According to PBEsol, tetragonal B4NPAs2 in P-42m (remark: doubtful: the gap is so narrow that the bands may be inverted) has an electron effective mass of 0.34 m_e.
According to PW91, hcp scandium in P63/mmc has a density of states within about 0.2 eV of the Fermi level of 1.922 states/eV per atom and a mean Fermi velocity of 2.441 10⁵ m/s.
According to LDA, Ge3N4 in I-43d (remark: doubtful: it includes the strain energy of another functional's geometry) has a formation energy of -0.35 eV/atom. Experiment gives Ge3N4 (phase not stated) a formation enthalpy of -61.9 kJ/mol, or -0.0917 eV/atom (298 K).
At the PBEsol level, monoclinic ZnC2Se2 in Pc ((010)-plane biaxial strain: -2.4%) shows a lattice constant a of 5.105 Å, a lattice constant b of 4.480 Å, a lattice constant c of 6.677 Å, a density of 5.630 g/cm³, a mean distance to the nearest neighbour of 1.815 Å and a shortest distance from Zn to its first shell of neighbours of 2.137 Å.